First-principles data

CHCH(O)CHC* + O* -> CCHCH(C)O* + OH* on Ru (0001); RPBE//rev-vdW-DF2; activation barrier from the separately adsorbed reactants: 1.53 eV
MoO2F2* + BH2* → MoO2F* + BH2F* on Mo(110); rev-vdW-DF2 (remark: this method missed its lab check; the saddle is only one stage's, and another may be higher; DFT didn't follow the whole path); activation barrier from the separately adsorbed reactants: 0.76 eV